Calculated properties

| Formula | Case | Theory | Remark | Result |
|---|---|---|---|---|
| adsorbate-free AlN(101̄0) | ordered monolayer of the sulfonic acid C8H18O3S (R-SO3H → RSO3* + H*, R = octyl, H* on a surface anion), molecules packed at 3.24 per nm², 1 to a cell | rev-vdW-DF2 | not checked against measurements | monolayer formation energy per molecule from the uncoated substrate and the vapor (negative values favorable) -5.54 eV; energy change per unit area on reaction of the gas with the uncoated surface (negative if energy is released) -18.0 eV/nm² |
| Fd-3m diamond containing 2.8×10²¹ cm⁻³ of substitutional Sb (1.56% of all C sites) | neutral dopants on a regular lattice, r2SCAN cell of the dopant-free crystal, SOC off | TASK on r2SCAN geometries | not checked against measurements | energy shift of the top of the valence band on doping, with the cores of the host atoms lined up 0.147 eV; Bloch character retained by the valence band edge 89 %; projection of the VBM state onto Sb 6.9 %; ΔEC on doping (host-core aligned) -0.184 eV; unfolded weight at the conduction band edge Ec 94 %; CBM weight on Sb 9.1 % |